First-principles data

| compound | space group | method | remark | result |
|---|---|---|---|---|
| monoclinic Y2Ta3Ge4 | P2_1/c | r²SCAN | - | calculated E_gap 0.00 eV |
| triclinic GdIn17As6Se36 | P1 | r²SCAN+rVV10 | the magnetic order is undecided | largest site-resolved magnetic moment 6.98 Bohr magnetons; saturation magnetization 0.05 T; lowest energy among non-FM spin configurations, referenced to FM 0.0 meV per magnetic atom |
| tetragonal GdZr6TaO16 | I-4m2 | HSE06 | - | calculated E_gap 5.27 eV |
| tetragonal Th2Pt2In | P4/mbm | r²SCAN | - | compression modulus 123 GPa |